r2SCAN run on La4MgSi3O13 (space group P6_3), at 600 K finished: lattice component of thermal conductivity (κ_l) = 1.2 W/(m·K), lattice thermal conductivity without isotope scattering = 1.3 W/(m·K), κ_lat (grain size 100 nm) = 1.2 W/(m·K), thermal diffusivity α (lattice only) = 0.44 mm²/s, C_V/V = 2.84 MJ/(m³ K), heat-capacity-weighted mean anharmonic linewidth relative to frequency (%) = 7.3
r2SCAN+U run on ZnMnCr2F8 (space group C2/m), at 300 K finished: a-axis phonon thermal conductivity κ_ph = 3.7 W/(m·K), κ_L along b = 4.5 W/(m·K), lattice thermal conductivity along the c axis = 4.4 W/(m·K)
r2SCAN+rVV10 run on Ba3Zn2P4 (space group C2/m), at 600 K finished: a-axis phonon thermal conductivity κ_ph = 1.1 W/(m·K), κ_L along b = 1.4 W/(m·K), lattice thermal conductivity along the c axis = 1.0 W/(m·K)
r2SCAN+U run on huntite-type neodymium ferroborate, at 300 K finished: lattice component of thermal conductivity (κ_l) = 3.8 W/(m·K), lattice thermal conductivity without isotope scattering = 3.8 W/(m·K), κ_lat (grain size 100 nm) = 3.3 W/(m·K), thermal diffusivity α (lattice only) = 1.5 mm²/s, C_V/V = 2.59 MJ/(m³ K), heat-capacity-weighted mean anharmonic linewidth relative to frequency (%) = 2.2
r2SCAN+U run on La2NiPtO6 (space group P2_1/c), at 600 K finished: lattice component of thermal conductivity (κ_l) = 2.5 W/(m·K), lattice thermal conductivity without isotope scattering = 2.5 W/(m·K), κ_lat (grain size 100 nm) = 2.0 W/(m·K), thermal diffusivity α (lattice only) = 0.79 mm²/s, C_V/V = 3.13 MJ/(m³ K), heat-capacity-weighted mean anharmonic linewidth relative to frequency (%) = 5.6
r2SCAN+rVV10 run on CsAs4O6I (space group P6/mmm), at 600 K finished: a-axis phonon thermal conductivity κ_ph = 3.7 W/(m·K), κ_L along b = 3.7 W/(m·K), lattice thermal conductivity along the c axis = 0.65 W/(m·K)
r2SCAN run on Hf5Ge3 (space group P63/mcm), at 600 K (remark: metallic, and in good metals electrons carry most of the heat; by r2SCAN, their part is 20 W/(m K) at 300 K; the lattice part leaves out scattering by electrons, so may be too high) finished: lattice component of thermal conductivity (κ_l) = 4.2 W/(m·K), lattice thermal conductivity without isotope scattering = 4.3 W/(m·K), κ_lat (grain size 100 nm) = 3.0 W/(m·K), thermal diffusivity α (lattice only) = 1.9 mm²/s, C_V/V = 2.16 MJ/(m³ K), heat-capacity-weighted mean anharmonic linewidth relative to frequency (%) = 1.4
r2SCAN run on Ba2SrRuO6 (space group I4/m), at 300 K finished: a-axis phonon thermal conductivity κ_ph = 1.2 W/(m·K), κ_L along b = 1.2 W/(m·K), lattice thermal conductivity along the c axis = 1.2 W/(m·K)
r2SCAN run on Ba3ZrIr2O9 (space group P63/mmc), at 300 K finished: a-axis phonon thermal conductivity κ_ph = 4.5 W/(m·K), κ_L along b = 4.5 W/(m·K), lattice thermal conductivity along the c axis = 4.8 W/(m·K)
r2SCAN run on SrSi(BO3)2 (space group R-3), at 600 K finished: lattice component of thermal conductivity (κ_l) = 5.8 W/(m·K), lattice thermal conductivity without isotope scattering = 5.8 W/(m·K), κ_lat (grain size 100 nm) = 4.7 W/(m·K), thermal diffusivity α (lattice only) = 1.7 mm²/s, C_V/V = 3.37 MJ/(m³ K), heat-capacity-weighted mean anharmonic linewidth relative to frequency (%) = 2.8
r2SCAN+rVV10 run on AlGeSe (space group R-3m), at 600 K finished: lattice component of thermal conductivity (κ_l) = 10 W/(m·K), lattice thermal conductivity without isotope scattering = 11 W/(m·K), κ_lat (grain size 100 nm) = 5.7 W/(m·K), thermal diffusivity α (lattice only) = 6.1 mm²/s, C_V/V = 1.67 MJ/(m³ K), heat-capacity-weighted mean anharmonic linewidth relative to frequency (%) = 1.4
r2SCAN run on Ru7IrO16 (space group Immm), at 600 K finished: a-axis phonon thermal conductivity κ_ph = 19 W/(m·K), κ_L along b = 20 W/(m·K), lattice thermal conductivity along the c axis = 24 W/(m·K)